Computed values

Task: estimate the DFT (PBE) result for tetragonal LiMnAsO₄ (I-4) (-0.8% uniaxial strain along [001]).
Answer: volume 14 Å3/atom

Q: What does DFT (PBEsol) give for CoNiO3 (R-3)?
A: The N(E) within ~0.2 eV of EF is 0.435 states/eV per atom, the spin polarization around the Fermi energy is 79.16 % and the highest spin moment of any atom is 0.754 Bohr magnetons.

Q: What does DFT (PBE) give for Pt2Pd2GeSi3 (Pm) (+1% biaxial strain in the (001) plane)?
A: The largest Si–ligand distance in the first coordination shell is 2.944 Å and the strain along the (001) plane normal is -1.058 %.

Q: What does r2SCAN meta-GGA give for trigonal ordered Ga₀.₂₅Al₀.₇₅N (P3m1) (+1.6% uniaxial strain along [0001])?
A: The volume is 11 Å3/atom.

Q: What does DFT-LDA give for rhombohedral ZnGeN₂ (R-3m) (+1.5% biaxial strain in the (10-10) plane)?
A: The CBM effective mass is 0.42 m_0.

Q: What does DFT (PBEsol) give for SnGeSi2O8 (C2) (-1.6% uniaxial strain along [100])?
A: The CBM effective mass is 0.60 m_0.

Q: What does DFT (PBE) give for rhombohedral VGe₂Sb (R3m) (-0.8% biaxial strain in the (0001) plane)?
A: The N(E) within ~0.2 eV of EF is 0.753 states/eV per atom and the average electron speed at the Fermi level is 2.547 10⁵ m/s.

Task: estimate the DFT (PBE) result for trigonal Zn₃S₂Se (P3m1) (+1.2% biaxial strain in the (11-20) plane).
Answer: volume 22 Å3/atom

Task: estimate the r2SCAN+rVV10 result for monoclinic ordered Hf₀.₃₇₅Ti₀.₆₂₅N (P2/m) (+3% biaxial strain in the (001) plane, other dimensions held).
Answer: N(E) within ~0.4 eV of EF 0.419 states/eV per atom

Q: What does revTPSS give for orthorhombic TaWO₄ (Cmmm) (remark: doubtful)?
A: The N(E) within ~0.2 eV of EF is 0.421 states/eV per atom.

Task: estimate the DFT (PBE) result for a freestanding sheet of CaCdCl₄ (+1.5% uniaxial strain in its plane, at right angles to a shortest lattice vector).
Answer: transverse in-plane strain ε_trans -0.391 %

Task: estimate the r2SCAN meta-GGA result for rhombohedral ScBiAl₂O₆ (R32).
Answer: formation enthalpy -2.8 eV per atom

Task: estimate the DFT (PBE) result for Ge2SbBiSe5 (P3m1) (remark: doubtful: it includes the strain energy of another functional's geometry).
Answer: formation enthalpy -0.3 eV per atom

Task: estimate the PET-MAD-S 1.6 (machine-learned potential) result for hexagonal Ti₃P₂S₃ (P-62m) (-1.5% biaxial strain in the (0001) plane).
Answer: total energy per atom referenced to zero strain 8.819 meV atom⁻¹ and mean in-plane stress σ∥ (positive = tensile) -5.691 GPa

Q: What does r2SCAN meta-GGA give for hexagonal CaCdSn (P-62m)?
A: The N(E) within ~0.2 eV of EF is 0.081 states/eV per atom.

Task: estimate the optB88-vdW result for rhombohedral BiSb₃Se₃Te₃ (R3m).
Answer: computed minimum direct band gap 0.266 eV

Task: estimate the HSE06 hybrid DFT result for monoclinic Ge₄SSe₂Te (Pm) (+1.5% uniaxial strain along [001]).
Answer: computed energy gap 1.0 eV

Q: What does DFT-LDA give for Ge4S2SeTe (Pm) (+1% biaxial strain in the (001) plane)?
A: The computed minimum direct band gap is 0.710 eV.

Q: What does rSCAN give for monoclinic LuInTa₂O₈ (P2) (+3% biaxial strain in the (001) plane, other dimensions held)?
A: The computed minimum direct band gap is 4.033 eV.

Q: What does DFT (PBE) give for trigonal In₂AlAs₃ (P3m1)?
A: The formation enthalpy is -0.3 eV per atom.

Q: What does DFT (PBEsol) give for orthorhombic SnGeHf₂O₈ (Cmm2)?
A: The CBM effective mass is 0.39 m_0.

Q: What does DFT-LDA give for monoclinic SnPtSe₄ (C2/m)?
A: The computed energy gap is 0.0 eV.

Q: What does HSE06@PBE give for trigonal Al₅InSb₆ (P31m)?
A: The computed energy gap is 1.5 eV.

Task: estimate the DFT (PBE) result for trigonal ordered W₀.₃₇₅Mo₀.₆₂₅N (P3m1) (+1% biaxial strain in the (0001) plane).
Answer: strain along the (0001) plane normal -0.607 %